- LaScRu4 (space group P-3m1, no. 164), (0001) surface: GGA-PBE work function 2.38 eV
- cubic perovskite caesium calcium fluoride: r²SCAN hole self-trapping energy 1.48 eV, energy of the self-trapped hole level above the valence band maximum 4.35 eV
- LiY2CCl2 (space group P-3m1), face: (0 0 1): r²SCAN Wulff-averaged surface energy 0.65 J m-2, surface area fraction of the dominant form on the equilibrium crystal shape 41 %, equilibrium morphology flatness 2.1, elongation of the equilibrium morphology 1, sphericity Ψ of the equilibrium particle shape 0.83, formation energy of a 5 nm nanoparticle -1.465 eV/atom
- BaCuP (space group P6_3/mmc, no. 194), (10-12) surface: r²SCAN γ_surf 0.64 J m-2